DFT results

vdW-DF3-opt2 gives AgAl4 (R-3m) (-3.6% uniaxial strain along [1-100]) a calculated energy band gap of 0.0 eV.
WC gives MgZnSe2 (I-42d) a calculated energy band gap of 1.9 eV.
HSE06 gives YAs (Pm-3m) (on the lattice of YSb) a calculated energy band gap of 0.0 eV.
HSE06 predicts that Ba3SrFe2O9 (P-3m1) has a calculated energy band gap of 2.3 eV.
HSE06+D3(BJ) predicts that C14H10 (P2_1) (at 4 GPa) has a calculated energy band gap of 3.3 eV.
HSE06 gives Sr2CuGa (R3m) a calculated energy band gap of 0.0 eV.
r2SCAN+rVV10 gives Ti4CoCu8Al3 (P4/mmm) (at 8 GPa) a calculated energy band gap of 0.0 eV.
GW (G0W0@r2SCAN) predicts that Mg2Be2Zn3S7 (Cm) has a calculated energy band gap of 4.6 eV.
HSE06 gives Sr2ScPt4Ga3 (P-4m2) a calculated energy band gap of 0.0 eV.
PBEsol predicts that V3Si5C8 (P3m1) (on the lattice of Nb3Si5C8) has a calculated energy band gap of 0.0 eV.
HSE06 predicts that NaZr3O6 (Cm) has a calculated energy band gap of 0.0 eV.
LDA predicts that Ca2VO4 (I4/mmm) has a calculated energy band gap of 0.0 eV.
GW (G0W0@r2SCAN) gives HgZn3Se3Te (Imm2) a calculated energy band gap of 1.1 eV.
DD-RSH-CAM gives C2H6Hg2O6Se2 (C2/c) (at 6 GPa) a calculated energy band gap of 4.3 eV.
BLYP gives SrWF6 (C2/m) a calculated energy band gap of 0.0 eV.
SOGGA11 gives CsAu2P (I4_1/amd) a calculated energy band gap of 1.7 eV.